Computed values

## H–O bond scission in OH* to give H* and O* on Si-terminated hexagonal MoSi$_{2}$(10$\bar{1}$1)
RPBE//rev-vdW-DF2 results
remark: not checked against measurements
ΔE$_{r}$ (each adsorbed species calculated separately): -0.32 eV

## amorphous Ta$_{2}$O$_{5}$ surface with an OH density of 4.7 nm⁻², reaction O-[C3H9Si]* + HfCl4 → O-HfCl3* + [C3H9Si]Cl at a full inhibitor layer of (dimethylamino)trimethylsilane (bound by SiMe3(NMe2) + H* → SiC3H9* + C2H7N; 3.9 per nm²), 1.27 nm² cell
HSE06-D3(BJ)//r2SCAN+rVV10 results
remark: not checked against measurements; one patch of a glass that a learned potential made; the slab has a lower form
ΔE$_{rxn}$ (separated reactants → adsorbed products): 0.57 eV
reaction energy from the separated reactants to the separated products: -0.01 eV